Simulation summary

Formula, Symmetry, System, Method, Remark, Result
sapphire (Al₂O₃), -, "Cu–Ca defect pair (Cuᵢ–Ca_Al), in its lowest form at each charge", DFT (r2SCAN), not checked against measurements, "trace of the relaxation volume tensor for q = +1, E_F at the VBM 23.6 Å^3; relaxation volume in charge state +1 with the Fermi level at the conduction band minimum 31.6 Å^3"
MoN, Pnma, "interstitial Cl, another low site, Cl takes a site of N and pushes that atom out, Cl next to 6 Mo and 8 N, host N displaced off the lattice sites, 0.10 Å from the nearest ideal N site", DFT (r2SCAN), "rough, from a coarse k-mesh", defect relaxation volume 20.5 Å^3
α-quartz SiO2, P3221, "Al on Si's site next to Al on Si's site, in its lowest form at each charge", hybrid DFT (HSE06), not checked against measurements, "defect relaxation volume for q = 0 27.0 Å^3; slope of the defect formation energy versus biaxial strain in the (001) plane (tensile positive) for charge state 0 -146 meV/%; strain derivative of the defect formation energy for uniaxial stress along [100] (tensile strain positive), charge state 0, minimum over defect orientations -93 meV/%; highest slope of formation energy vs. tensile strain among defect orientations, uniaxial stress along [100], charge 0 -28 meV/%"
anatase (TiO₂), -, "La interstitial defect, in the lowest form on its migration path", DFT-PBEsol, a rival form or path lies close; not checked against measurements, "trace of the relaxation volume tensor for q = +3, E_F at the VBM 38.8 Å^3; relaxation volume in charge state +3 with the Fermi level at the conduction band minimum 35.2 Å^3"
Si2N2O, Cmc21, "interstitial S, in the lowest form on its migration path", DFT-PBEsol, not checked against measurements, "trace of the relaxation volume tensor for q = -2, E_F at the VBM 17.8 Å^3; relaxation volume in charge state -2 with the Fermi level at the conduction band minimum -3.0 Å^3"
Ge, "Fd3̄m, no. 227", "interstitial germanium atom at a 90° Shockley partial dislocation, Burgers vector 1/6⟨112⟩, line along ⟨110⟩, glide plane (111), core structure: glide set, with the single-period reconstruction, one defect per 16.1 Å of line", DFT (r2SCAN), -, "relaxation volume in the bulk, charge state 0 23.7 Å^3"
zinc-blende GaAs, -, "Zn–As defect pair (Zn_Ga–As_Ga), in its lowest form at each charge", DD-r2SCAN, -, "trace of the relaxation volume tensor for q = -1, E_F at the VBM 10.0 Å^3; relaxation volume in charge state -1 with the Fermi level at the conduction band minimum -8.2 Å^3; (dE_f/dε_∥)_min over orientations, (001) biaxial strain, tension positive, q = -1, E_F = E_VBM -55 meV/%; biaxial strain coefficient of the defect formation energy ((001) plane, tensile positive), highest value over all orientations, charge state -1, Fermi energy at the valence-band edge -51 meV/%; dE_f/dε for uniaxial stress ∥ [110] (ε > 0 in tension, q = -1, E_F = E_VBM, min. over orientations) -42 meV/%; maximum strain derivative of the defect formation energy over orientations, uniaxial tension along [110], charge state -1, Fermi level at the VBM -8 meV/%"
zircon-type HfSiO₄, -, "Hf-site Ni, in its lowest form at each charge", DFT (r2SCAN), not checked against measurements, defect relaxation volume for q = 0 1.3 Å^3
monoclinic HfO₂, "P2₁/c, no. 14", "vacancy–Sc defect pair (V_O–Sc_Hf), in its lowest form at each charge", DD-r2SCAN, not checked against measurements, "trace of the relaxation volume tensor for q = -1, E_F at the VBM 0.0 Å^3; relaxation volume in charge state -1 with the Fermi level at the conduction band minimum -1.3 Å^3; gradient of formation energy against tensile biaxial strain, (001) plane, charge -1, p-type limit (E_F at VBM) -31 meV/%; dE_f/dε (uniaxial stress ∥ [100], tensile ε > 0, q = -1, E_F = E_VBM) -47 meV/%"
CuAl2, I4/mcm, interstitial H next to a vacancy of Al, DFT (r2SCAN), -, relaxation volume in a 192-site supercell 0.7 Å^3; minimum interatomic distance between the defect atom and Al 1.71 Å; distance from the H defect atom to the center of the vacant site 2.06 Å
Al1 N1 Ti2, "P6₃/mmc, no. 194", "C diffusing interstitially, at rest C takes a site of N and pushes that atom out, at the highest saddle for diffusion in three dimensions, C next to 1 N", DFT (r2SCAN), "rough, from a coarse k-mesh", defect relaxation volume 11.2 Å^3
bcc Nb, -, W substitutional, DFT-PBEsol, a doubtful electronic state; this method missed its lab check, defect relaxation volume -2.2 Å^3
3C-GaP, -, "Ga-site Re, in its lowest form at each charge", DFT (r2SCAN), not checked against measurements, "trace of the relaxation volume tensor for q = +1, E_F at the VBM 0.9 Å^3; relaxation volume in charge state +1 with the Fermi level at the conduction band minimum -2.1 Å^3; gradient of formation energy against tensile biaxial strain, (001) plane, charge +1, p-type limit (E_F at VBM) -6 meV/%; dE_f/dε (uniaxial stress ∥ [110], tensile ε > 0, q = +1, E_F = E_VBM) -3 meV/%"
α-quartz GeO2, P3121, "interstitial Fe, in the lowest form on its migration path", hybrid DFT (HSE06), not checked against measurements, "trace of the relaxation volume tensor for q = +3, E_F at the VBM -11.4 Å^3; relaxation volume in charge state +3 with the Fermi level at the conduction band minimum 15.5 Å^3"
beta-Si₃N₄, -, "Ge–C defect pair (Ge_Si–C_Si), in its lowest form at each charge", DD-r2SCAN, not checked against measurements, "trace of the relaxation volume tensor for q = -1, E_F at the VBM 0.0 Å^3; relaxation volume in charge state -1 with the Fermi level at the conduction band minimum -2.2 Å^3"
Al1 Mo3, "Pm3̄n, no. 223", "V_Mo–P complex, P next to 11 Mo and 1 Al, one Al atom moved from its own site to a site of Mo", DFT (r2SCAN), "rough, from a coarse k-mesh", defect relaxation volume -3.0 Å^3
ordered Hf₀.₅Zr₀.₅O₂, "Pc, no. 7", "Ti–Al defect pair (Ti_Hf–Al_Zr), an ordered alloy, in its lowest form at each charge", DFT (r2SCAN), not checked against measurements, "trace of the relaxation volume tensor for q = -2, E_F at the VBM -0.8 Å^3; relaxation volume in charge state -2 with the Fermi level at the conduction band minimum -5.0 Å^3"
B1 N1, "F4̄3m, no. 216", "Mn interstitial defect, in the lowest form on its migration path", hybrid DFT (HSE06), a rival form or path lies close; not checked against measurements, "trace of the relaxation volume tensor for q = +2, E_F at the VBM 15.0 Å^3; relaxation volume in charge state +2 with the Fermi level at the conduction band minimum 16.1 Å^3"
hexagonal La2O3, P-3m1, "Ge on La's site next to Zr on La's site, in its lowest form at each charge", DD-r2SCAN, not checked against measurements, "trace of the relaxation volume tensor for q = +2, E_F at the VBM -6.2 Å^3; relaxation volume in charge state +2 with the Fermi level at the conduction band minimum -5.3 Å^3; gradient of formation energy against tensile biaxial strain, (001) plane, charge +2, p-type limit (E_F at VBM) 414 meV/%; dE_f/dε for uniaxial stress ∥ [100] (ε > 0 in tension, q = +2, E_F = E_VBM, min. over orientations) 78 meV/%; maximum strain derivative of the defect formation energy over orientations, uniaxial tension along [100], charge state +2, Fermi level at the VBM 80 meV/%"
diamond cubic Si, -, "Ni–Zn defect pair (Niᵢ–Zn_Si), in its lowest form at each charge", DFT (r2SCAN), -, "trace of the relaxation volume tensor for q = -1, E_F at the VBM 6.6 Å^3; relaxation volume in charge state -1 with the Fermi level at the conduction band minimum 9.4 Å^3; (dE_f/dε_∥)_min over orientations, (001) biaxial strain, tension positive, q = -1, E_F = E_VBM -64 meV/%; biaxial strain coefficient of the defect formation energy ((001) plane, tensile positive), highest value over all orientations, charge state -1, Fermi energy at the valence-band edge -24 meV/%; dE_f/dε for uniaxial stress ∥ [110] (ε > 0 in tension, q = -1, E_F = E_VBM, min. over orientations) -53 meV/%; maximum strain derivative of the defect formation energy over orientations, uniaxial tension along [110], charge state -1, Fermi level at the VBM 31 meV/%"
C, Fd-3m, "Be on C's site next to Si on C's site, in its lowest form at each charge", DD-r2SCAN, the pair may not be bound, "trace of the relaxation volume tensor for q = -2, E_F at the VBM 12.6 Å^3; relaxation volume in charge state -2 with the Fermi level at the conduction band minimum 10.9 Å^3; gradient of formation energy against tensile biaxial strain, (001) plane, charge -2, p-type limit (E_F at VBM) -660 meV/%; dE_f/dε for uniaxial stress ∥ [110] (ε > 0 in tension, q = -2, E_F = E_VBM, min. over orientations) -335 meV/%; maximum strain derivative of the defect formation energy over orientations, uniaxial tension along [110], charge state -2, Fermi level at the VBM -318 meV/%"
4H-SiC, P63mc, "interstitial C next to interstitial C, in its lowest form at each charge", hybrid DFT (HSE06), not checked against measurements, "trace of the relaxation volume tensor for q = +2, E_F at the VBM 19.2 Å^3; relaxation volume in charge state +2 with the Fermi level at the conduction band minimum 20.0 Å^3; gradient of formation energy against tensile biaxial strain, (001) plane, charge +2, p-type limit (E_F at VBM) -762 meV/%; dE_f/dε for uniaxial stress ∥ [100] (ε > 0 in tension, q = +2, E_F = E_VBM, min. over orientations) -404 meV/%; maximum strain derivative of the defect formation energy over orientations, uniaxial tension along [100], charge state +2, Fermi level at the VBM -95 meV/%"
monoclinic ZrO₂, -, "Y–Y defect pair (Y_Zr–Y_Zr), in its lowest form at each charge", DD-r2SCAN, the pair may not be bound; not checked against measurements, "trace of the relaxation volume tensor for q = -2, E_F at the VBM 15.1 Å^3; relaxation volume in charge state -2 with the Fermi level at the conduction band minimum 14.5 Å^3; gradient of formation energy against tensile biaxial strain, (001) plane, charge -2, p-type limit (E_F at VBM) -294 meV/%; dE_f/dε (uniaxial stress ∥ [100], tensile ε > 0, q = -2, E_F = E_VBM) -152 meV/%"
Ni, Fm-3m, "Ta on Ni's site next to a vacancy of Ni, in the lowest form on its migration path", RPBE, this method missed its lab check, defect relaxation volume 1.7 Å^3